First-principles data

With ωB97M-V/SMD//B3LYP-D4, we obtain for the wet-etch step in which aqueous HF2⁻ and NH4⁺ together break the Si-O bond of the SiO2 model Si(OH)F2-OSiH3 (extra explicit H2O: 3, etchant: 1 mol/L, preassociated, mechanism: associative, path: alternative to lowest found) (remark: this method missed its lab check) a Gibbs free energy barrier at 25 °C (largest rise from the reactants or any preceding minimum) of 40.0 kJ/mol. Calculations on the aqueous cleavage of the Sn-O bond of Sn(CH3)(OH)2-OSn(OH)2CH3 (a cluster model of a tin-oxo resist) by acetic acid (3 further explicit waters, etchant at 1 mol/L, a path on which the metal first binds the new group) with ωB97M-V/C-PCM//B3LYP-D4 (remark: this method missed its lab check; rough, as its top isn't a saddle; the metal has fewer neighbors than in many solids, so may react far more easily than its film; the metal may hold too few waters; ωB97M-V's barriers on metals are below measured ones; forms with a further bridge, which can be much lower, were left out) yield a Gibbs free energy barrier at 25 °C (largest rise from the reactants or any preceding minimum) of 21.9 kJ/mol and a log₁₀(k_TST/s⁻¹) per bond (25 °C, [etchant] = 1 M) of 9.0. Calculations on the aqueous cleavage of the Si-O bond of Si(OSiH3)3-OH (a cluster model of SiO2) by two HF (3 further explicit waters, etchant at 1 mol/L, its parts already together, an alternative to the lowest path found, associative path) with ωB97M-V/C-PCM//B3LYP-D4 (remark: this method missed its lab check) yield a Gibbs free energy barrier at 25 °C (largest rise from the reactants or any preceding minimum) of 72.6 kJ/mol. Calculations on the aqueous cleavage of the Si-O bond of Si(CH2SiH3)(OH)2-OSiH3 (a cluster model of a low-k film or a silane's monolayer) by HF2⁻ (1 M etchant, 3 more waters treated explicitly, associative channel, distinct from the lowest-lying path found) with LC-ωPBE-D3(BJ)/SMD//B3LYP-D4 (remark: this method missed its lab check) yield a Gibbs free energy barrier at 25 °C (largest rise from the reactants or any preceding minimum) of 86.8 kJ/mol. Calculations on the solution-phase oxidation by ClO⁻ of the Si–Ge linkage in Si(GeH3)(OH)2–GeH3 (a cluster mimicking SiGe, with water as solvent) (with 3 extra water molecules treated explicitly, 1 mol L⁻¹ etchant, oxidation via a multistep mechanism) with ωB97M-V/SMD//B3LYP-D4 (remark: this method missed its lab check; ωB97M-V's barriers for Ge and SiGe are far above those from measured etch rates) yield a Gibbs free energy barrier at 25 °C (largest rise from the reactants or any preceding minimum) of 40.0 kJ/mol, a log₁₀(k_TST/s⁻¹) per bond (25 °C, [etchant] = 1 M) of 5.8 and a log_10 of the per-bond second-order Eyring rate constant (M⁻¹ s⁻¹) at 25 °C in the dilute limit of 5.8. With ωB97M-V/C-PCM//B3LYP-D4, we obtain for the reaction of the SiGe model cluster SiH2(GeH3)-GeH3 with two molecules of HF in water that breaks the Si–Ge bond (1 M pre-complexed etchant, +3 explicit H2O, direct reaction, no adduct formed) (remark: this method missed its lab check; ωB97M-V's barriers for Ge and SiGe are far above those from measured etch rates) a Gibbs free energy barrier at 25 °C (largest rise from the reactants or any preceding minimum) of 121.9 kJ/mol and a log10 of the per-bond transition state theory rate in s⁻¹ at 25 °C with 1 M preformed etchant complex of -8.6. Calculations on HF-induced Si–Si bond breaking in the water-solvated silicon model cluster SiH3-SiH3 (explicit solvation by 3 further H2O, 1 mol dm⁻³ etchant, by an associative mechanism) with PBE0-D3(BJ)/SMD//B3LYP-D4 (remark: this method missed its lab check) yield a Gibbs free energy barrier at 25 °C (largest rise from the reactants or any preceding minimum) of 107.5 kJ/mol and a log₁₀(k_TST/s⁻¹) per bond (25 °C, [etchant] = 1 M) of -6.0. With r²SCAN-D4/SMD//B3LYP-D4, we obtain for hydrolysis of the Ge–O bond of Ge(OH)3-OSiH3 (a cluster model of SiGe oxide) in aqueous solution (in neat water with 3 additional explicit waters, associative route) (remark: this method missed its lab check) a Gibbs free energy barrier at 25 °C (largest rise from the reactants or any preceding minimum) of 37.4 kJ/mol and a log₁₀(k_TST/s⁻¹) per bond (pure H₂O, 25 °C) of 6.2. With ωB97M-V/C-PCM//B3LYP-D4, we obtain for the aqueous cleavage of the Si-O bond of Si(OSi(OH)3)2(OH)-OSi(OH)3 (a cluster model of SiO2) by HF2⁻ (1 M etchant, 3 more waters treated explicitly, associative channel, distinct from the lowest-lying path found) (remark: this method missed its lab check) a Gibbs free energy barrier at 25 °C (largest rise from the reactants or any preceding minimum) of 53.0 kJ/mol. Calculations on the aqueous cleavage of the Si-N bond of Si(NHSiH3)3-NH2 (a cluster model of silicon nitride) by H2O2 (keeping its O-O bond) (3 further explicit waters, etchant at 1 mol/L, associative path) with PBE0-D3(BJ)/SMD//B3LYP-D4 (remark: this method missed its lab check; ωB97M-V's Si-N barriers are far below those from measured etch rates) yield a Gibbs free energy barrier at 25 °C (largest rise from the reactants or any preceding minimum) of 54.1 kJ/mol and a log₁₀(k_TST/s⁻¹) per bond (25 °C, [etchant] = 1 M) of 3.3. With LC-ωPBE-D3(BJ)/SMD//B3LYP-D4, we obtain for NH3-assisted hydrolysis of the Si–O bond in the SiO2 cluster model Si(OH)2F-OSiH3 in aqueous solution (explicit solvation by 3 further H2O, 1 mol dm⁻³ etchant, by an associative mechanism) (remark: this method missed its lab check) a Gibbs free energy barrier at 25 °C (largest rise from the reactants or any preceding minimum) of 45.6 kJ/mol and a log₁₀(k_TST/s⁻¹) per bond (25 °C, [etchant] = 1 M) of 4.8. Calculations on hydrolysis of the Hf–O bond in the HfO2 cluster model Hf(OH)3-OHf(OH)3 by H2O in aqueous solution (hydrolytic cleavage in neat water with 3 additional explicit waters) with LC-ωPBE-D3(BJ)/SMD//B3LYP-D4 (remark: this method missed its lab check; the metal has fewer neighbors than in many solids, so may react far more easily than its film; the metal may hold too few waters; ωB97M-V's barriers on metals are below measured ones; forms with a further bridge, which can be much lower, were left out) yield a Gibbs free energy barrier at 25 °C (largest rise from the reactants or any preceding minimum) of 65.4 kJ/mol and a log₁₀(k_TST/s⁻¹) per bond (pure H₂O, 25 °C) of 1.3. With r²SCAN-D4/SMD//B3LYP-D4, we obtain for Si(OSiH3)(CH3)2–OSiH3 + OH⁻(aq) (Si–O cleavage, low-k SiCOH cluster model) (explicit solvation by 3 further H2O, 1 mol dm⁻³ etchant, by an associative mechanism) (remark: this method missed its lab check) a Gibbs free energy barrier at 25 °C (largest rise from the reactants or any preceding minimum) of 62.5 kJ/mol and a log₁₀(k_TST/s⁻¹) per bond (25 °C, [etchant] = 1 M) of 1.9. Calculations on aqueous Si–N hydrolysis of the Si(OH)3-N(SiH3)2 cluster model of SiN_x with water as the attacking species (direct mechanism in pure water, no adduct, 3 extra explicit H2O, alternative to the lowest-energy path found) with ωB97M-V/C-PCM//B3LYP-D4 (remark: this method missed its lab check; ωB97M-V's Si-N barriers are far below those from measured etch rates) yield a Gibbs free energy barrier at 25 °C (largest rise from the reactants or any preceding minimum) of 115.7 kJ/mol. With ωB97M-V/SMD//B3LYP-D4, we obtain for the wet-etch step in which aqueous OH⁻ breaks the SiF2-Si bond on a Si(100)-like edge of the H-capped Si10 cage (explicit solvation by 3 further H2O, 1 mol dm⁻³ etchant, by an associative mechanism) (remark: this method missed its lab check; rough, as its top isn't a saddle) a Gibbs free energy barrier at 25 °C (largest rise from the reactants or any preceding minimum) of 38.6 kJ/mol, a log₁₀(k_TST/s⁻¹) per bond (25 °C, [etchant] = 1 M) of 6.0 and a log_10 of the per-bond second-order Eyring rate constant (M⁻¹ s⁻¹) at 25 °C in the dilute limit of 6.0. With PBE0-D3(BJ)/SMD//B3LYP-D4, we obtain for Si-N bond breaking by H2O (H2SO4-assisted, aqueous, Si3N4 cluster model Si(OH)3-NHSiH3) (associative route in 1 M pre-associated etchant with 3 extra explicit solvent waters) (remark: this method missed its lab check; ωB97M-V's Si-N barriers are far below those from measured etch rates) a Gibbs free energy barrier at 25 °C (largest rise from the reactants or any preceding minimum) of 27.2 kJ/mol and a log10 of the per-bond transition state theory rate in s⁻¹ at 25 °C with 1 M preformed etchant complex of 8.0. With ωB97M-V/C-PCM//B3LYP-D4, we obtain for the aqueous cleavage of the Si-O bond of Si(OSiH3)2(OH)-OSiH3 (a cluster model of SiO2) by water (helped by H2PO4⁻) (3 further explicit waters, etchant at 1 mol/L, an alternative to the lowest path found, associative path) (remark: this method missed its lab check) a Gibbs free energy barrier at 25 °C (largest rise from the reactants or any preceding minimum) of 54.6 kJ/mol. With ωB97M-V/C-PCM//B3LYP-D4, we obtain for the breaking of the In-N bond in [In(OH)3-NH2]⁻ (a model cluster for InN under alkaline conditions) by HCl in aqueous solution (route starting with metal binding of the new group, in 1 M pre-associated etchant with 3 extra explicit solvent waters) (remark: this method missed its lab check; the metal has fewer neighbors than in many solids, so may react far more easily than its film; the metal may hold too few waters; ωB97M-V's barriers on metals are below measured ones) a Gibbs free energy barrier at 25 °C (largest rise from the reactants or any preceding minimum) of 38.0 kJ/mol and a log10 of the per-bond transition state theory rate in s⁻¹ at 25 °C with 1 M preformed etchant complex of 6.1. With r²SCAN-D4/SMD//B3LYP-D4, we obtain for Si–O bond cleavage in Si(OH)3-OGe(OH)3 (a cluster model of SiGe oxide) by H3PO4 in aqueous solution (explicit solvation by 3 further H2O, 1 mol dm⁻³ etchant, by an associative mechanism) (remark: this method missed its lab check) a Gibbs free energy barrier at 25 °C (largest rise from the reactants or any preceding minimum) of 54.6 kJ/mol and a log₁₀(k_TST/s⁻¹) per bond (25 °C, [etchant] = 1 M) of 3.2. Calculations on the aqueous oxidation of the Si-H bond of Si-H on the dimer of a nine-atom cage cut from Si(100) and capped with H (a cluster model of silicon) by HO2⁻ (with 3 extra water molecules treated explicitly, 1 mol L⁻¹ etchant, oxidation via a multistep mechanism) with PBE0-D3(BJ)/SMD//B3LYP-D4 (remark: this method missed its lab check) yield a Gibbs free energy barrier at 25 °C (largest rise from the reactants or any preceding minimum) of 68.9 kJ/mol and a log₁₀(k_TST/s⁻¹) per bond (25 °C, [etchant] = 1 M) of 0.7. Calculations on the breaking of the Si–N bond by two molecules of aqueous HF in a Si(NH2)3-NH2 cluster representing silicon nitride (extra explicit H2O: 3, etchant: 1 mol/L, preassociated, mechanism: associative, path: alternative to lowest found) with ωB97M-V/SMD//B3LYP-D4 (remark: this method missed its lab check; ωB97M-V's Si-N barriers are far below those from measured etch rates) yield a Gibbs free energy barrier at 25 °C (largest rise from the reactants or any preceding minimum) of 40.4 kJ/mol. Calculations on the cleavage of the Si-N bond in SiH(OH)2-NHSiH3 (a Si3N4 model cluster) by aqueous F⁻ (explicit solvation by 3 further H2O, 1 mol dm⁻³ etchant, by an associative mechanism) with DLPNO-CCSD(T)/CBS//B3LYP-D4 plus ωB97M-V/SMD solvation (remark: this method missed its lab check; ωB97M-V's Si-N barriers are far below those from measured etch rates) yield a Gibbs free energy barrier at 25 °C (largest rise from the reactants or any preceding minimum) of 68.3 kJ/mol and a log₁₀(k_TST/s⁻¹) per bond (25 °C, [etchant] = 1 M) of 0.8. With r²SCAN-D4/SMD//B3LYP-D4, we obtain for Ge-O bond breaking by acid hydrolysis (H3O⁺, aqueous) in the Ge(OH)F2-OGe(OH)3 cluster model of GeO2 (explicit solvation by 3 further H2O, 1 mol dm⁻³ etchant, by an associative mechanism) (remark: this method missed its lab check; probably too high, as the hydronium must stay beside the bond) a Gibbs free energy barrier at 25 °C (largest rise from the reactants or any preceding minimum) of 46.6 kJ/mol and a log₁₀(k_TST/s⁻¹) per bond (25 °C, [etchant] = 1 M) of 4.6. With PBE0-D3(BJ)/SMD//B3LYP-D4, we obtain for hydrolysis of the Ge–Sn bond in the GeSn cluster model GeF3-SnH3 by H2O in aqueous solution (neat H₂O, 3 added explicit H₂O, associative route other than the lowest-lying one located) (remark: this method missed its lab check) a Gibbs free energy barrier at 25 °C (largest rise from the reactants or any preceding minimum) of 169.3 kJ/mol.